First-principles data

[Tersoff (force field)] zinc-blende GaN (F-43m), -2.4% uniaxial strain along [110]: strain energy = 5.282 meV per atom, stress along the uniaxial loading direction (positive for tension) = -6.135 GPa
[SevenNet-l3i5 (machine-learned potential)] Ti8MnWCo2 intermetallic (C2/m), +1.5% shear strain between [100] and [010]: strain energy = 0.458 meV per atom, shear stress = 0.659 GPa
[CHGNet 0.3.0 (machine-learned potential)] ordered MgTe0.2Se0.8 (Immm), +2% biaxial strain in the (100) plane, other dimensions held: strain energy = 7.439 meV per atom, mean in-plane normal stress in the tension-positive convention = 2.457 GPa
[rigid-ion Morse (force field)] K2NiF4-type Ba2O4Zr, +1.5% shear strain between [001] and [100]: strain energy = 0.355 meV per atom, shear stress = 0.445 GPa
[MACE-MPA-0 (machine-learned potential)] ordered Sn0.25Ge0.5Si0.25O2 (Cmmm), +1.6% uniaxial strain along [010]: strain energy = 2.851 meV per atom, stress along the uniaxial loading direction (positive for tension) = 5.629 GPa
[PBEsol] α-silicon nitride, +3.6% shear strain between [0001] and [11-20]: strain energy = 5.265 meV per atom, shear stress = 4.450 GPa
[bond-order (force field)] 2H-gallium arsenide, +3% biaxial strain in the (11-20) plane, other dimensions held: strain energy = 21.57 meV per atom, mean in-plane normal stress in the tension-positive convention = 4.776 GPa
[MACE-MPA-0 (machine-learned potential)] Ag6O8SSn (I41/amd), +2% biaxial strain in the (110) plane, other dimensions held: strain energy = 4.114 meV per atom, mean in-plane normal stress in the tension-positive convention = 2.009 GPa